r2SCAN run on TlHo5Te4 [I4/m] finished: second-largest principal plasma energy ħω_p as a fraction of the largest = 0.87, solar absorptance αs (flat surface) = 57 %, luminous transmittance in daylight (200 nm film) = 0.00 %, −Re(ε)/Im(ε) at a wavelength of 555 nm = 0.00, reflectivity R(λ = 555 nm) = 38 %, difference in reflectivity between polarization directions at a wavelength of 555 nm = 4 points